DFT results

Compound & Symmetry & experiment & Functional & Remark & Magnetization M [μB per atom] \\
\hline
Li2MnNiP2 & P4/nmm & - & r²SCAN & - & 0.00 \\
LiHg2InTe4 & I-42m & - & r²SCAN+rVV10 & - & 0.00 \\
YCo5 & P-3m1 & YCo5 (CaCu5 type, P6/mmm): saturation moment per atom = 1.37 μB (1.4 K) & r²SCAN & the magnetic order is undecided & 0.00 \\
CsMgF3 & P63/mmc & - & r²SCAN0 & - & 0.00 \\
Ni2Be2B3 & C2/c & - & GGA-PBE & - & 0.00 \\
Cs2NaLuF6 & Fm-3m & - & GGA-PBE & - & 0.00 \\
shandite (Ni3Pb2S2) & - & - & GGA-PBE & - & 0.00 \\
GdCl3 & Cmcm & GdCl3 (P63/m): saturation moment per atom = 1.75 μB & r²SCAN & - & 1.75 \\
NaAsSe2 & Cc & - & rev-vdW-DF2 & - & 0.00 \\
Li3InCl6 & P1 & - & r²SCAN+rVV10 & - & 0.00 \\
NiMnF6 & R-3 & saturation moment per atom = 0.569 μB (LiSbF6 type, 4.2 K, magnetization vs 1/H) & r²SCAN+rVV10 & the magnetic order is undecided & 0.12 \\
RbBF4 & F-43m & - & r²SCAN & - & 0.00 \\
Li2MnO2 & I4/mmm & - & r²SCAN & - & 0.00 \\
Gd2Co3As & R-3m & - & r²SCAN & - & 0.00 \\
Tl2Te3 & C2/c & - & r²SCAN+rVV10 & - & 0.00 \\
CsPbCl3 & P-1 & - & r²SCAN+rVV10 & - & 0.00 \\